crystal & system & functional & remark & result \\
\hline
clean RuAl(110) & surface Al atom (bonded to 6 Ru and 3 Al, and to Cl of the adsorbate; level with the adsorbate-free surface's top heavy atom) beside reacted SiCl4 (split into Cl2Si (on Ru) and 2 × Cl (on Al and Ru)), surface coverage 1.00 nm⁻² & PBEsol ΔSCF on r2SCAN+rVV10 geometries & its lab check passed, but had no case like this; its calibration, in a metal, may not carry over; other products may be lower & Al 2p3/2 BE (vs. E_F, one-point calibration to experiment) 72.40 eV \\
Ti(NMe2)4 adsorbed on a free monolayer of MoS2, with one top S in 16 missing & 0.72 intact molecules per nm² & HSE06-D3//r2SCAN+rVV10 & not checked against measurements; the gap nearly closes, so it's sensitive to the cell and method & energy of adsorption, negative when adsorption is favorable -1.08 eV \\